First-principles data

r2SCAN run on Ru₄V₃Zr (Im-3m) finished: formation energy = -0.33 eV per atom
PBEsol run on ZnBa₂F₆ (P-3m1) finished: formation energy = -3.36 eV per atom